formula; space group; case; experimental value; theory; remark; result
LiTiO3; P4mm; -; -; MACE-MPA-0 (machine-learned potential); -; "Voigt–Reuss–Hill shear modulus 32.04 GPa; Young's modulus (Voigt–Reuss–Hill average) 87.84 GPa; C11 233.1 GPa; C12 40.86 GPa; C13 62.86 GPa; C33 222.4 GPa"
H2ZnO2; -; sheet, +2% biaxial strain in its plane; -; PBE+D3; -; softest optical mode frequency at q = 0 (negative if unstable) 200.5 cm-1
Li₆SbBi; #166; -; -; GGA-PBEsol; -; compression modulus 32 GPa
HfTi₂CN₂; #156; +1% biaxial strain parallel to (0001); -; GGA-PBE; -; average volume per atom 10.8 Å³/atom
ordered SrZr₀.₅Hf₀.₅O₃; #124; -; -; DFT-LDA; doubtful: it includes the strain energy of another functional's geometry; formation energy -3.90 eV/atom
VNbTi₂N₄; #160; +3% biaxial strain parallel to (101̄0); -; MACE-MPA-0 (machine-learned potential); -; average volume per atom 10.0 Å³/atom
Ba₂PSbS₆; #225; -; -; PW91; -; density of states within about 0.2 eV of the Fermi energy 0.452 states/eV per atom
WS2; -; sheet, +1.5% biaxial strain in its plane; -; HSE; -; CBM depth below vacuum 3.89 eV
CdSnSSe; #6; -; -; DFT-LDA; doubtful: it includes the strain energy of another functional's geometry; formation energy -0.45 eV/atom
ordered Hf₀.₂₅Zr₀.₇₅O₂; #111; +1% biaxial strain parallel to (001); -; PET-OMat-S (machine-learned potential); -; average volume per atom 11.7 Å³/atom
Sn₂K₂Se₅; #15; -; -; r²SCAN; -; "a-axis length 11.67 Å; unit cell dimension b 8.230 Å; unit-cell edge length c 12.09 Å; density ρ 4.282 g/cc; mean nearest-neighbour distance 2.725 Å; angle between the a and c axes of the conventional cell 108.3 degrees"
Al3P2As; C222; -; -; GGA-PBEsol; -; distance from Al to its farthest first-shell neighbor 2.440 Å
α-quartz SiO₂; #154; -4.5% biaxial strain parallel to (0001); -; MACE-MPA-0 (machine-learned potential); -; "E_strain 15.50 meV atom⁻¹; mean biaxial stress (tension positive) -4.439 GPa"
rutile HfO₂; -; +3.6% [100] uniaxial strain; unstrained HfO2 (monoclinic, P21/c): band gap 5.7 eV; GGA-PBEsol; -; calculated band gap E_g 3.85 eV
SnAgGa₃; #160; -; -; PET-OMat-S (machine-learned potential); doubtful: it relaxed to a cell whose proportions differ from the given one's by over 8%; softest optical mode frequency at q = 0 (negative if unstable) 37.38 cm-1
ordered LiTa₀.₅Nb₀.₅O₃; #146; -; -; DFT-LDA; -; formation energy -2.95 eV/atom